DFT results

According to LAK on r2SCAN geometries, an O atom (bonded to 2 In and 1 Zn; 2.97 Å from the defect) at an O vacancy holding two H (charge 0; as two H on metals; the missing O was bonded to 3 In and 1 Zn; nearest metals In at 2.1 Å, In at 2.3 Å, Zn at 2.3 Å, In at 2.4 Å and Zn at 2.9 Å) in amorphous-phase InGaZnO4 (remark: such values missed their lab check; a learned potential made the glass; includes a lasting rearrangement of the glass; the sign means little, as η is near 1) has a quadrupole coupling C_Q of ¹⁷O of 3.59 MHz.

According to LAK on r2SCAN geometries, an O atom (bonded to 1 In and 2 Ga; 2.83 Å from the defect) at an O vacancy holding one H (charge -1; as H on metal; the missing O was bonded to 3 Ga; nearest metals Ga at 1.6 Å, In at 1.8 Å, Ga at 2.1 Å, Ga at 3.1 Å and Ga at 3.4 Å) in amorphous In-Ga oxide (In:Ga = 1:5) (remark: such values missed their lab check; a learned potential made the glass; metals trap two of the electrons, and in HSE06 such forms are almost never as stable as charge +1) has a quadrupole coupling C_Q of ¹⁷O of -5.66 MHz.

At the r²SCAN level, an O atom (bonded to 2 In and 2 Zn; 3.05 Å from the defect) at interstitial H (charge -1; as H on metal; nearest metals Zn at 1.7 Å, In at 1.9 Å, Zn at 2.3 Å, In at 2.7 Å and In at 3.3 Å) in amorphous InGaZnO_x (In/Ga/Zn molar ratio 3/1/1) (remark: such values missed their lab check; a learned potential made the glass; usually not the lowest form at this charge; includes a lasting rearrangement of the glass) shows a quadrupole coupling C_Q of ¹⁷O of 3.23 MHz and a field-gradient asymmetry η of 0.06.

According to r²SCAN, an O atom (bonded to 4 In at 2.10 to 2.35 Å) in amorphous InGaZnO_x (In/Ga/Zn molar ratio 5/1/6) (sample 4, generated by quenching, no defect introduced) (remark: such values missed their lab check; a learned potential made the glass) has a quadrupole coupling C_Q of ¹⁷O of 3.28 MHz and a field-gradient asymmetry η of 0.65.

At the HSE06 on r2SCAN geometries level, an O atom (bonded to 2 In and 2 Zn; 2.55 Å from the defect) at interstitial H (charge -1; as H on metal; nearest metals In at 1.8 Å, Zn at 1.9 Å, In at 2.7 Å, Zn at 2.8 Å and Zn at 3.6 Å) in amorphous In-Ga-Zn oxide (In:Ga:Zn = 5:1:3) (remark: such values missed their lab check; a learned potential made the glass; usually not the lowest form at this charge) shows a quadrupole coupling C_Q of ¹⁷O of 1.22 MHz.

At the r²SCAN level, an O atom (bonded to 2 In and 2 Zn at 1.92 to 2.30 Å) in amorphous In-Ga-Zn oxide (In:Ga:Zn = 1:1:2) (defect-free, quenched sample 6) (remark: such values missed their lab check; a learned potential made the glass) shows a quadrupole coupling C_Q of ¹⁷O of -2.28 MHz and a field-gradient asymmetry η of 0.77.

According to HSE06 on r2SCAN geometries, an O atom (bonded to 3 Ga; 2.60 Å from the defect) at an O vacancy (charge +2; the missing O was bonded to 3 Ga; nearest metals Ga at 2.0 Å, Ga at 2.1 Å, Ga at 2.7 Å, Ga at 3.0 Å and Ga at 3.0 Å) in amorphous-phase Ga2O3 (remark: such values missed their lab check; a learned potential made the glass) has a quadrupole coupling C_Q of ¹⁷O of 4.45 MHz.

According to r²SCAN, an O atom (bonded to 2 In and 1 Ga; 3.18 Å from the defect) at interstitial H (charge -1; as H on metal; nearest metals Ga at 1.6 Å, Ga at 2.9 Å, Ga at 3.1 Å, In at 3.2 Å and In at 3.2 Å) in amorphous InGaZnO_x (In/Ga/Zn molar ratio 1/4/1) (remark: such values missed their lab check; a learned potential made the glass; usually not the lowest form at this charge; includes a lasting rearrangement of the glass) has a quadrupole coupling C_Q of ¹⁷O of 4.34 MHz and a field-gradient asymmetry η of 0.56.

According to r²SCAN, an O atom (bonded to 2 In, 1 Ga and 1 Zn at 1.86 to 2.30 Å) in amorphous InGaZnO_x (In/Ga/Zn molar ratio 3/1/2) (sample 7, generated by quenching, no defect introduced) (remark: such values missed their lab check; a learned potential made the glass) has a quadrupole coupling C_Q of ¹⁷O of 2.79 MHz and a field-gradient asymmetry η of 0.23.

According to r²SCAN, an O atom (bonded to 2 In and 2 Zn at 1.96 to 2.31 Å) in amorphous In-Zn-O with In:Zn = 1:3 (sample 1, generated by quenching, no defect introduced) (remark: such values missed their lab check; a learned potential made the glass) has a quadrupole coupling C_Q of ¹⁷O of -1.49 MHz and a field-gradient asymmetry η of 0.41.

At the r²SCAN level, an O atom (bonded to 3 In and 1 Ga; 2.98 Å from the defect) at an O vacancy (charge 0; the missing O was bonded to 1 In and 2 Ga; nearest metals Ga at 1.6 Å, Ga at 1.9 Å, In at 2.0 Å, Ga at 3.2 Å and In at 3.2 Å) in amorphous In-Ga-O with In:Ga = 3:1 (remark: such values missed their lab check; a learned potential made the glass) shows a quadrupole coupling C_Q of ¹⁷O of -2.62 MHz and a field-gradient asymmetry η of 0.31.

At the r²SCAN level, an O atom (bonded to 3 Ga at 1.84 to 1.96 Å) (the lower in coupling of 2 such) in amorphous In-Ga-O with In:Ga = 1:2 (sample 2, generated by quenching, no defect introduced) (remark: such values missed their lab check; a learned potential made the glass) shows a quadrupole coupling C_Q of ¹⁷O of 5.20 MHz and a field-gradient asymmetry η of 0.60.

According to r²SCAN, an O atom (of a hydroxyl; neighbours Zn at 2.04 Å (which has 5 O), In at 2.14 Å (5 O), Zn at 2.14 Å (4 O); H at 1.017 Å; 1.02 Å from the defect) at interstitial H (charge -1; as a hydroxyl; nearest metals Zn at 2.3 Å, Zn at 2.3 Å, In at 2.5 Å, Zn at 2.6 Å and Zn at 2.6 Å) in amorphous In-Zn-O with In:Zn = 1:5 (remark: such values missed their lab check; a learned potential made the glass; it may ionize in a larger cell; metals trap two of the electrons, and in HSE06 such forms are almost never as stable as charge +1; includes a lasting rearrangement of the glass; the sign means little, as η is near 1) has a quadrupole coupling C_Q of ¹⁷O of -3.17 MHz and a field-gradient asymmetry η of 0.85.

According to r²SCAN, an O atom (bonded to 4 In; 2.61 Å from the defect) at an O vacancy holding one H (charge -1; as H on metal; the missing O was bonded to 3 In and 1 Ga; nearest metals In at 1.8 Å, In at 2.4 Å, Ga at 2.6 Å, In at 3.5 Å and In at 3.6 Å) in amorphous InGaZnO_x (In/Ga/Zn molar ratio 2/1/1) (remark: such values missed their lab check; a learned potential made the glass; it may ionize in a larger cell; metals trap two of the electrons, and in HSE06 such forms are almost never as stable as charge +1; includes a lasting rearrangement of the glass) has a quadrupole coupling C_Q of ¹⁷O of 2.80 MHz and a field-gradient asymmetry η of 0.13.

At the LAK on r2SCAN geometries level, an O atom (bonded to 2 Ga and 1 Zn; 2.88 Å from the defect) at an O vacancy holding two H (charge +2; as one H on metal and a hydroxyl; the missing O was bonded to 1 In, 1 Ga and 1 Zn; nearest metals Ga at 2.1 Å, Zn at 2.5 Å, In at 2.7 Å, Zn at 3.3 Å and Ga at 3.5 Å) in amorphous In-Ga-Zn oxide (In:Ga:Zn = 1:3:6) (remark: such values missed their lab check; a learned potential made the glass) shows a quadrupole coupling C_Q of ¹⁷O of 4.71 MHz.

At the HSE06 on r2SCAN geometries level, an O atom (bonded to 3 In and 1 Zn at 1.90 to 2.28 Å) in amorphous In-Zn-O with In:Zn = 2:1 (sample 2, generated by quenching, no defect introduced) (remark: such values missed their lab check; a learned potential made the glass) shows a quadrupole coupling C_Q of ¹⁷O of -0.85 MHz.

At the r²SCAN level, an O atom (bonded to 2 Ga and 1 Zn at 1.80 to 1.96 Å) in amorphous InGaZnO_x (In/Ga/Zn molar ratio 2/2/1) (sample 8, generated by quenching, no defect introduced) (remark: such values missed their lab check; a learned potential made the glass) shows a quadrupole coupling C_Q of ¹⁷O of 5.58 MHz and a field-gradient asymmetry η of 0.55.

According to r²SCAN, an O atom (bonded to 4 In; 3.10 Å from the defect) at interstitial H (charge +1; as a hydroxyl; nearest metals Zn at 2.2 Å, In at 2.5 Å, In at 2.5 Å, Zn at 2.7 Å and In at 2.8 Å) in amorphous In-Zn-O with In:Zn = 5:1 (remark: such values missed their lab check; a learned potential made the glass) has a quadrupole coupling C_Q of ¹⁷O of 1.81 MHz and a field-gradient asymmetry η of 0.43.

According to LAK on r2SCAN geometries, an O atom (bonded to 1 Ga and 2 Zn at 1.80 to 1.96 Å) in amorphous InGaZnO_x (In/Ga/Zn molar ratio 1/1/4) (sample 3, generated by quenching, no defect introduced) (remark: such values missed their lab check; a learned potential made the glass) has a quadrupole coupling C_Q of ¹⁷O of 4.82 MHz.

At the HSE06 on r2SCAN geometries level, an O atom (bonded to 2 In and 1 Ga; 3.60 Å from the defect) at interstitial H (charge -1; as a hydroxyl; nearest metals Ga at 2.6 Å, In at 2.6 Å, In at 2.6 Å, In at 2.7 Å and In at 3.2 Å) in amorphous In-Ga-O with In:Ga = 1:1 (remark: such values missed their lab check; a learned potential made the glass; it may ionize in a larger cell; metals trap two of the electrons, and in HSE06 such forms are almost never as stable as charge +1) shows a quadrupole coupling C_Q of ¹⁷O of 6.36 MHz.

According to LAK on r2SCAN geometries, an O atom (bonded to 1 In and 2 Ga at 1.82 to 2.13 Å) in amorphous In-Ga-Zn oxide (In:Ga:Zn = 1:2:1) (defect-free, quenched sample 2) (remark: such values missed their lab check; a learned potential made the glass) has a quadrupole coupling C_Q of ¹⁷O of 4.52 MHz.

At the LAK on r2SCAN geometries level, an O atom (bonded to 1 In and 3 Zn; 3.87 Å from the defect) at an O vacancy holding one H (charge +1; as H on metal; the missing O was bonded to 1 In, 1 Ga and 1 Zn; nearest metals Ga at 1.8 Å, In at 2.1 Å, Zn at 2.4 Å, In at 3.2 Å and Zn at 3.3 Å) in amorphous In-Ga-Zn oxide (In:Ga:Zn = 4:2:3) (remark: such values missed their lab check; a learned potential made the glass; the sign means little, as η is near 1) shows a quadrupole coupling C_Q of ¹⁷O of 1.64 MHz.

According to r²SCAN, an O atom (bonded to 3 In at 2.05 to 2.15 Å) in amorphous InGaZnO_x (In/Ga/Zn molar ratio 4/1/1) (sample 4, generated by quenching, no defect introduced) (remark: such values missed their lab check; a learned potential made the glass; the sign means little, as η is near 1) has a quadrupole coupling C_Q of ¹⁷O of 5.43 MHz and a field-gradient asymmetry η of 0.96.